At the WC level, CrAlF6 (space group P4/mmm) (spiral order, spins rotating in 120° steps) shows a total magnetic moment per atom of 0.00 μB/atom.
At the HSEsol level, Ba3V2O3S4 (space group P63) shows a total magnetic moment per atom of 0.17 μB/atom.
At the N12 level, CdCoF5 (space group Immm) (spins alternating (001) planes) shows a total magnetic moment per atom of 0.00 μB/atom.
At the rev-vdW-DF2 level, Cr2Te2ClI (space group Pmm2) shows a total magnetic moment per atom of 1.02 μB/atom.
According to HSE06, NaNiO2 (space group P2/c) has a total magnetic moment per atom of 0.00 μB/atom.
According to PBEsol+SOC, FeCoPtPd (space group Pmmm) has a total magnetic moment per atom of 1.35 μB/atom.
At the HSE06 level, Co4Al3Si (space group P4/mmm) (at 5 GPa) shows a total magnetic moment per atom of 0.19 μB/atom.
At the LAK level, lead ferrotantalate (space group Pmm2) (under uniaxial strain of +2% in the [001] direction, other dimensions fixed) (remark: not the ground state) shows a total magnetic moment per atom of 0.50 μB/atom.